With PBEsol, we obtain for a two-dimensional crystal of Sn3ICl5 (remark: doubtful) an ionization potential of 6.35 eV.